Calculated properties

crystal & symmetry & expt. & method & formation energy [eV per atom] \\
\hline
Ti$_{2}$CdC & #194 & - & r2SCAN+rVV10 & -0.64 \\
LiPd$_{2}$Cu & #166 & - & PBEsol & -0.22 \\
Na2CO3 & Cc & Na2CO3 (C2/m): formation enthalpy -1131 kJ/mol (298 K) & r2SCAN & -1.88 \\
RbYCdSe$_{3}$ & #63 & - & r2SCAN & -1.59 \\
CaYCd$_{2}$ & #225 & - & r2SCAN & -0.39 \\
YTh$_{3}$ & #166 & - & PBEsol & 0.02 \\
NaCaAl4 & F-43m & - & PBEsol & -0.12 \\
LiMgCo$_{2}$P$_{2}$ & #164 & - & PBE & -0.54 \\